DFT results

gas-phase ligand-exchange reaction SiBr₄ + TiCl₄ → SiBr₃Cl + TiBrCl₃
functional: ωB97X-D3(BJ)
Si–Br interatomic distance for the bond that reacts in the first reactant: 2.18 Å
Mayer bond order of the reacting Si-Br bond in the first reactant: 1.26
Hirshfeld atomic charge on silicon in reactant 1: 0.25 e
reacting Ti-Cl bond distance in reactant 2: 2.16 Å
Ti–Cl Mayer bond order in the second reactant (reacting bond): 1.20
Ti Hirshfeld charge (reactant 2): 0.42 e